First-principles data

Task: estimate the scalar-relativistic PBE0 result for a neutral La atom interacting with a neutral Pb atom in vacuum (lowest electronic state found, relative to the separated-atom limit) (remark: not checked against measurements).
Answer: interaction energy at a separation of 0.9 Å 600.4 eV, interaction energy at a separation of 1 Å 382.2 eV and interaction energy at a separation of 1.1 Å 248.3 eV

Q: What does scalar-relativistic LDA give for a neutral Ta atom interacting with a neutral Hg atom in vacuum (lowest electronic state found, relative to the separated-atom limit) (remark: not checked against measurements; lacks spin-orbit coupling, which matters here)?
A: The interaction energy at a separation of 2 Å is 3.514 eV, the interaction energy at a separation of 2.2 Å is 0.795 eV, the interaction energy at a separation of 2.4 Å is -0.328 eV, the interaction energy at a separation of 2.6 Å is -0.707 eV and the interaction energy at a separation of 2.8 Å is -0.756 eV.